AgTlGeSe4 (I-4), on the lattice of AgInGeSe4 by r²SCAN (remark: without LO-TO splitting) => top zone-centre optical mode 270 cm⁻¹
Ta₅VC₆ (#164) by PET-OMat-S (machine-learned potential) => incompressibility 311 GPa
Hf2TiNbN4 (P3m1) by MACE-MPA-0 (machine-learned potential) => E_form -1.59 eV/atom
1T-VS2 (P-3m1), +3.38% shear strain between [11-20] and [0001] by HSE06+D3(BJ) => lowest optical phonon frequency at Γ (imaginary shown as negative) 204.4 cm⁻¹
VW (#227) by PBEsol+DMFT => maximum dynamically screened moment of a d shell in the paramagnetic state 0.213 μ_B, largest equal-time local magnetic moment of any d shell 1.848 μ_B, quasiparticle mass enhancement 1/Z 1.203
MgAgBi (P63mc) by r²SCAN => E_form -0.08 eV/atom
BeCd₄S₅ (#82), under 2 GPa by GGA-PBEsol => mean atomic volume 21.4 Å³ per atom
Hg₂CdSeTe₂ (#8) by HSEsol => theoretical bandgap 0.18 eV